Calculations on a sheet of MoSTe with DFT (r2SCAN) (remark: doubtful) yield an EA of 4.94 eV.
With rSCAN, we obtain for a sheet of tolbachite (copper dichloride) (2-layer slab) an EA of 6.45 eV.